Simulation summary

crystal  space group  functional  narrowing of the HSE06 gap on aligning the spins [eV]  HSE06 gap with parallel spins [eV]
VBr<sub>2</sub> (vanadium(II) bromide)  No. 164  DFT-HSE06  0.25  3.78